ZnMg4S5 (P2/m) by HSE06 hybrid DFT → calculated band gap 3.56 eV
Co3ErSi2 (C2/m) by r2SCAN meta-GGA (remark: 4f levels left out) → calculated band gap 0.00 eV
InSb3O14P2 (C2/m) by DD-RSH-CAM with spin-orbit coupling → calculated band gap 7.78 eV
Ta3Ca2C5 (P2/m) by r2SCAN meta-GGA → calculated band gap 0.00 eV